First-principles data

Ge3P4 [P-43m], (100) surface by r²SCAN → surface energy per unit area 0.60 J m⁻²
triclinic intermetallic MnGa₂ [P-1, no. 2], (101) slab by r²SCAN → surface energy per unit area 1.05 J m⁻²
orthorhombic molybdenum iron silicide (MoFeSi) [Pnma, no. 62], (012) slab by r²SCAN → surface energy per unit area 2.37 J m⁻²
hexagonal TiB₂, (10-11) slab by r²SCAN → surface energy per unit area 3.24 J m⁻²
orthorhombic intermetallic VCoAl [Cmcm, no. 63], (001) slab by r²SCAN → surface energy per unit area 2.47 J m⁻²
α-Ga, (001) slab by r2SCAN+rVV10 → surface energy per unit area 0.93 J m⁻² [lab value: Ga (Cmce): mean surface energy = 0.77 J/m² (293 K)]
BaSrO2 [I41/amd], (101) surface by r²SCAN → surface energy per unit area 0.64 J m⁻²
tetragonal cadmium selenide (CdSe) [P4/nmm, no. 129], (001) slab by r2SCAN+rVV10 → surface energy per unit area 0.24 J m⁻²
monoclinic Li2ZrO3 [C2/c], (131) surface by r2SCAN+rVV10 → surface energy per unit area 1.15 J m⁻²
orthorhombic Ba₄Ag₄Ge₂Te₉ [Pbam, no. 55], (121) slab by r²SCAN → surface energy per unit area 0.40 J m⁻²
cubic intermetallic TaZn₃ [Pm-3m, no. 221], (111) slab by r²SCAN → surface energy per unit area 2.18 J m⁻²
trigonal intermetallic Li₄PdSn [P3m1, no. 156], (0001) slab, same orientation, cut at a different position by r²SCAN → surface energy per unit area 0.63 J m⁻²
Ti2NbMo2 [R-3m], (10-10) surface by r²SCAN → surface energy per unit area 2.65 J m⁻²
cubic intermetallic TaSn [P2₁3, no. 198], (210) slab by r²SCAN → surface energy per unit area 1.61 J m⁻²
hexagonal tantalum manganese silicide (TaMnSi) [P-62m, no. 189], (120) slab by r²SCAN → surface energy per unit area 2.70 J m⁻²
chalcopyrite BeSnAs₂ [I-42d, no. 122], (102) slab by r2SCAN+rVV10 → surface energy per unit area 1.01 J m⁻²
orthorhombic PbB₄O₇ [Pmn2₁, no. 31], (011) slab by r²SCAN → surface energy per unit area 0.93 J m⁻²
MgZr2Ag [P4mm], (001) surface by r²SCAN → surface energy per unit area 1.09 J m⁻²
NbRhSi [Pnma], (111) surface by r2SCAN+rVV10 → surface energy per unit area 3.02 J m⁻²
orthorhombic TbGeBi [Cmcm, no. 63], (131) slab by r2SCAN+rVV10 (remark: perhaps lowered by a distortion) → surface energy per unit area 0.82 J m⁻²
cubic sodium tin selenide (Na₂Sn₂Se₃) [I2₁3, no. 199], (110) slab by r2SCAN+rVV10 (remark: may be polar) → surface energy per unit area 0.48 J m⁻²
orthorhombic intermetallic MnFe₂Sn₃ [Cmmm, no. 65], (110) slab by r²SCAN → surface energy per unit area 1.00 J m⁻²
LiMg2Ag2 [Cmcm], (110) surface by r²SCAN → surface energy per unit area 0.81 J m⁻²
ThGeTe [I4/mmm], (001) surface by r2SCAN+rVV10 → surface energy per unit area 0.43 J m⁻²
rhombohedral Mg₃TeO₆ [R-3, no. 148], (21-34) slab by r²SCAN → surface energy per unit area 1.51 J m⁻²
CuSbP2Te6 [R-3], (10-17) surface by r2SCAN+rVV10 → surface energy per unit area 0.28 J m⁻²
orthorhombic intermetallic MgAu₂In₂ [Pmmn, no. 59], (011) slab by r²SCAN → surface energy per unit area 0.77 J m⁻²
hexagonal titanium copper nitride (Ti₂CuN) [P6₃/mmc, no. 194], (10-10) slab by r²SCAN → surface energy per unit area 1.80 J m⁻²
cubic zirconium indium nitride (Zr₆In₂N) [Fm-3m, no. 225], (111) slab by r²SCAN → surface energy per unit area 1.54 J m⁻²
MgNiO2 [I41/amd], (001) surface by r2SCAN+U → surface energy per unit area 1.11 J m⁻²
Ti2Se [Pnma], (201) surface by r²SCAN → surface energy per unit area 1.44 J m⁻²
Hf4N3 [R3m], (0001) surface by r2SCAN+rVV10 → surface energy per unit area 2.53 J m⁻²